Calculated properties

HSE06 (relaxed in HSE06) gives the O-site N dopant in low-density a-InGaZnO4 (5.53 g/cc) (oxygen site, original nearest neighbors: Ga 1.87 Å, In 2.11 Å, In 2.24 Å, In 2.42 Å) (remark: a learned potential made the glass; not checked against measurements, and a related check on crystals missed; one site in one model) a (0/-1) thermodynamic transition level below the conduction band edge of 1.09 eV and a (0/-1) thermodynamic transition level above the valence band edge of 1.40 eV.